1. low-density amorphous structure of InGaZnO<sub>4</sub> at 4.75 grams per cubic centimetre, In atom (bonded to 5 O and 1 H; to 6 O without the defect; 2.12 Å from the defect) at an O vacancy holding one H (charge +1; as H on metal; the missing O was bonded to 3 In; nearest metals In at 1.9 Å, In at 2.1 Å, In at 2.1 Å, Zn at 3.2 Å and Zn at 3.4 Å): r²SCAN (remark: not checked against measurements; a learned potential made the glass; without the cell's charged background, about 0.2 eV higher per unit of positive charge; with the core hole its sign may differ) initial-state ΔBE(In 1s) vs. the In mean in the defect-free film 0.60 eV, ΔE<sub>B</sub>(In 1s, initial state) with respect to the same site in the defect-free cell 0.71 eV
2. non-crystalline In-Ga oxide of metal composition In:Ga = 3:1, In atom (bonded to 5 O; 3.00 Å from the defect) at an O vacancy holding one H (charge -1; as H on metal; the missing O was bonded to 1 In and 2 Ga; nearest metals Ga at 1.7 Å, Ga at 1.9 Å, In at 2.0 Å, In at 3.2 Å and Ga at 3.2 Å): r²SCAN (remark: not checked against measurements; a learned potential made the glass; it may ionize in a larger cell; metals trap two of the electrons, and in HSE06 such forms are almost never as stable as charge +1; without the cell's charged background, about 0.2 eV higher per unit of positive charge; with the core hole its sign may differ) initial-state ΔBE(In 1s) vs. the In mean in the defect-free film -0.57 eV, ΔE<sub>B</sub>(In 1s, initial state) with respect to the same site in the defect-free cell -0.22 eV
3. amorphous In<sub>2</sub>O<sub>3</sub> (a-In<sub>2</sub>O<sub>3</sub>), In atom (bonded to 5 O; 3.68 Å from the defect) at interstitial H (charge +1; as a hydroxyl; nearest metals In at 2.7 Å, In at 2.8 Å, In at 3.1 Å, In at 3.2 Å and In at 3.2 Å): r²SCAN (remark: not checked against measurements; a learned potential made the glass; includes a lasting rearrangement of the glass; without the cell's charged background, about 0.2 eV higher per unit of positive charge; with the core hole its sign may differ) initial-state ΔBE(In 1s) vs. the In mean in the defect-free film 0.22 eV, ΔE<sub>B</sub>(In 1s, initial state) with respect to the same site in the defect-free cell -0.03 eV
4. amorphous In-Ga-Zn oxide (In:Ga:Zn = 2:1:1), In atom (bonded to 6 O; 3.97 Å from the defect) at an O vacancy (charge +2; the missing O was bonded to 2 Ga and 1 Zn; nearest metals Zn at 2.0 Å, Ga at 2.2 Å, Ga at 2.3 Å, Ga at 2.5 Å and Ga at 3.3 Å): r²SCAN (remark: not checked against measurements; a learned potential made the glass; without the cell's charged background, about 0.2 eV higher per unit of positive charge; with the core hole its sign may differ) initial-state ΔBE(In 1s) vs. the In mean in the defect-free film 0.44 eV, ΔE<sub>B</sub>(In 1s, initial state) with respect to the same site in the defect-free cell 0.19 eV
5. non-crystalline In-Zn oxide of metal composition In:Zn = 1:3, In atom (bonded to 5 O; to 6 O without the defect; 2.56 Å from the defect) at an O vacancy (charge +2; the missing O was bonded to 1 In and 3 Zn; nearest metals Zn at 2.0 Å, Zn at 2.3 Å, In at 2.6 Å, Zn at 2.7 Å and Zn at 3.3 Å): r²SCAN (remark: not checked against measurements; a learned potential made the glass; without the cell's charged background, about 0.2 eV higher per unit of positive charge; with the core hole its sign may differ) initial-state ΔBE(In 1s) vs. the In mean in the defect-free film 0.36 eV, ΔE<sub>B</sub>(In 1s, initial state) with respect to the same site in the defect-free cell 0.02 eV
6. amorphous In-Ga-Zn oxide (In:Ga:Zn = 3:1:2), In atom (bonded to 5 O; 3.55 Å from the defect) at an O vacancy holding one H (charge +1; as H on metal; the missing O was bonded to 2 In and 2 Zn; nearest metals Zn at 1.9 Å, In at 2.1 Å, In at 2.9 Å, Zn at 3.1 Å and Ga at 3.1 Å): r²SCAN (remark: not checked against measurements; a learned potential made the glass; without the cell's charged background, about 0.2 eV higher per unit of positive charge; with the core hole its sign may differ) initial-state ΔBE(In 1s) vs. the In mean in the defect-free film -0.24 eV, ΔE<sub>B</sub>(In 1s, initial state) with respect to the same site in the defect-free cell -0.22 eV
7. amorphous indium gallium zinc oxide with an atomic ratio of In:Ga:Zn = 5:1:3, In atom (bonded to 5 O; to 6 O without the defect; 3.94 Å from the defect) at interstitial H (charge +1; as a hydroxyl; nearest metals Ga at 2.4 Å, Zn at 2.5 Å, Zn at 2.6 Å, Zn at 3.1 Å and Ga at 3.2 Å): r²SCAN (remark: not checked against measurements; a learned potential made the glass; includes a lasting rearrangement of the glass; without the cell's charged background, about 0.2 eV higher per unit of positive charge; with the core hole its sign may differ) initial-state ΔBE(In 1s) vs. the In mean in the defect-free film 0.30 eV, ΔE<sub>B</sub>(In 1s, initial state) with respect to the same site in the defect-free cell 0.15 eV
8. non-crystalline In-Zn oxide of metal composition In:Zn = 2:1, In atom (bonded to 5 O; 3.05 Å from the defect) at interstitial H (charge -1; as H on metal; nearest metals Zn at 1.6 Å, In at 2.1 Å, In at 3.1 Å, In at 3.6 Å and Zn at 3.6 Å): r²SCAN (remark: not checked against measurements; a learned potential made the glass; usually not the lowest form at this charge; without the cell's charged background, about 0.2 eV higher per unit of positive charge; with the core hole its sign may differ) initial-state ΔBE(In 1s) vs. the In mean in the defect-free film 0.26 eV, ΔE<sub>B</sub>(In 1s, initial state) with respect to the same site in the defect-free cell -0.01 eV
9. amorphous In-Ga-Zn oxide (In:Ga:Zn = 3:1:1), In atom (bonded to 5 O; 3.74 Å from the defect) at interstitial H (charge -1; as H on metal; nearest metals Zn at 1.6 Å, Zn at 1.7 Å, In at 2.6 Å, In at 2.7 Å and In at 3.5 Å): r²SCAN (remark: not checked against measurements; a learned potential made the glass; usually not the lowest form at this charge; includes a lasting rearrangement of the glass; without the cell's charged background, about 0.2 eV higher per unit of positive charge; with the core hole its sign may differ) initial-state ΔBE(In 1s) vs. the In mean in the defect-free film -0.01 eV, ΔE<sub>B</sub>(In 1s, initial state) with respect to the same site in the defect-free cell 0.02 eV
10. amorphous In-Ga-Zn oxide (In:Ga:Zn = 1:3:2), In atom (neighbours O at 2.11, 2.14, 2.14, 2.16 and 2.35 Å; nearest metal Ga at 2.97 Å; 2.27 Å from the defect) at an O vacancy (charge +2; the missing O was bonded to 1 In, 1 Ga and 1 Zn; nearest metals Zn at 1.7 Å, Ga at 2.0 Å, In at 2.3 Å, Ga at 2.6 Å and Ga at 2.8 Å): r²SCAN (remark: not checked against measurements; a learned potential made the glass; without the cell's charged background, about 0.2 eV higher per unit of positive charge; with the core hole its sign may differ) initial-state ΔBE(In 1s) vs. the In mean in the defect-free film 0.97 eV, ΔE<sub>B</sub>(In 1s, initial state) with respect to the same site in the defect-free cell 0.88 eV
11. amorphous indium gallium zinc oxide with an atomic ratio of In:Ga:Zn = 4:1:1, In atom (bonded to 6 O; 3.97 Å from the defect) at an O vacancy holding two H (charge 0; as two H on metals; the missing O was bonded to 3 In and 1 Ga; nearest metals In at 2.2 Å, In at 2.2 Å, In at 2.2 Å, Ga at 2.3 Å and In at 3.1 Å): r²SCAN (remark: not checked against measurements; a learned potential made the glass; with the core hole its sign may differ) initial-state ΔBE(In 1s) vs. the In mean in the defect-free film 0.14 eV, ΔE<sub>B</sub>(In 1s, initial state) with respect to the same site in the defect-free cell 0.05 eV
12. amorphous In-Ga-Zn oxide (In:Ga:Zn = 2:1:2), In atom (bonded to 5 O; 3.82 Å from the defect) at an O vacancy (charge 0; the missing O was bonded to 3 In and 1 Ga; nearest metals Ga at 1.8 Å, In at 2.0 Å, In at 2.4 Å, In at 2.5 Å and Ga at 3.5 Å): r²SCAN (remark: not checked against measurements; a learned potential made the glass; with the core hole its sign may differ) initial-state ΔBE(In 1s) vs. the In mean in the defect-free film -0.16 eV, ΔE<sub>B</sub>(In 1s, initial state) with respect to the same site in the defect-free cell -0.16 eV
13. amorphous In-Ga-Zn oxide (In:Ga:Zn = 1:2:1), In atom (bonded to 4 O; 3.92 Å from the defect) at interstitial H (charge -1; as a hydroxyl; nearest metals Ga at 2.4 Å, In at 2.5 Å, Ga at 3.0 Å, In at 3.3 Å and Ga at 3.3 Å): r²SCAN (remark: not checked against measurements; a learned potential made the glass; metals trap two of the electrons, and in HSE06 such forms are almost never as stable as charge +1; includes a lasting rearrangement of the glass; without the cell's charged background, about 0.2 eV higher per unit of positive charge; with the core hole its sign may differ) initial-state ΔBE(In 1s) vs. the In mean in the defect-free film 0.45 eV, ΔE<sub>B</sub>(In 1s, initial state) with respect to the same site in the defect-free cell 0.18 eV
14. amorphous In-Ga oxide (In:Ga = 1:1), In atom (bonded to 5 O; 3.47 Å from the defect) at an O vacancy (charge +2; the missing O was bonded to 1 In and 2 Ga; nearest metals Ga at 2.3 Å, Ga at 2.3 Å, Ga at 2.6 Å, Ga at 2.8 Å and In at 3.1 Å): r²SCAN (remark: not checked against measurements; a learned potential made the glass; without the cell's charged background, about 0.2 eV higher per unit of positive charge; with the core hole its sign may differ) initial-state ΔBE(In 1s) vs. the In mean in the defect-free film 0.40 eV, ΔE<sub>B</sub>(In 1s, initial state) with respect to the same site in the defect-free cell 0.03 eV
15. amorphous indium gallium zinc oxide with an atomic ratio of In:Ga:Zn = 10:1:1, In atom (bonded to 6 O; 2.96 Å from the defect) at interstitial H (charge -1; as H on metal; nearest metals In at 2.0 Å, In at 2.0 Å, In at 2.5 Å, In at 3.0 Å and Zn at 3.1 Å): r²SCAN (remark: not checked against measurements; a learned potential made the glass; usually not the lowest form at this charge; without the cell's charged background, about 0.2 eV higher per unit of positive charge; with the core hole its sign may differ) initial-state ΔBE(In 1s) vs. the In mean in the defect-free film -0.18 eV, ΔE<sub>B</sub>(In 1s, initial state) with respect to the same site in the defect-free cell -0.04 eV
16. non-crystalline In-Zn oxide of metal composition In:Zn = 1:1, In atom (bonded to 4 O and 1 H; to 5 O without the defect; 1.84 Å from the defect) at interstitial H (charge -1; as H on metal; nearest metals Zn at 1.7 Å, In at 1.8 Å, In at 3.1 Å, Zn at 3.1 Å and In at 3.3 Å): r²SCAN (remark: not checked against measurements; a learned potential made the glass; usually not the lowest form at this charge; includes a lasting rearrangement of the glass; without the cell's charged background, about 0.2 eV higher per unit of positive charge; with the core hole its sign may differ) initial-state ΔBE(In 1s) vs. the In mean in the defect-free film 0.03 eV, ΔE<sub>B</sub>(In 1s, initial state) with respect to the same site in the defect-free cell 0.17 eV
17. amorphous indium gallium zinc oxide with an atomic ratio of In:Ga:Zn = 4:2:3, In atom (bonded to 6 O; 3.70 Å from the defect) at an O vacancy holding one H (charge -1; as H on metal; the missing O was bonded to 2 In and 1 Ga; nearest metals Ga at 1.7 Å, In at 2.1 Å, Zn at 2.7 Å, In at 3.4 Å and Zn at 3.5 Å): r²SCAN (remark: not checked against measurements; a learned potential made the glass; it may ionize in a larger cell; metals trap two of the electrons, and in HSE06 such forms are almost never as stable as charge +1; includes a lasting rearrangement of the glass; without the cell's charged background, about 0.2 eV higher per unit of positive charge; with the core hole its sign may differ) initial-state ΔBE(In 1s) vs. the In mean in the defect-free film 0.05 eV, ΔE<sub>B</sub>(In 1s, initial state) with respect to the same site in the defect-free cell -0.01 eV
18. amorphous In-Ga-Zn oxide (In:Ga:Zn = 5:1:6), In atom (bonded to 5 O; 2.95 Å from the defect) at interstitial H (charge -1; as H on metal; nearest metals Zn at 1.7 Å, Zn at 1.8 Å, In at 2.6 Å, In at 2.9 Å and Ga at 3.0 Å): r²SCAN (remark: not checked against measurements; a learned potential made the glass; usually not the lowest form at this charge; without the cell's charged background, about 0.2 eV higher per unit of positive charge; with the core hole its sign may differ) initial-state ΔBE(In 1s) vs. the In mean in the defect-free film 0.04 eV, ΔE<sub>B</sub>(In 1s, initial state) with respect to the same site in the defect-free cell -0.13 eV